Computed values

rigid-ion Morse (force field) predicts that Si2GeO6 (C222, no. 21) has a V/N of 15 A^3/atom.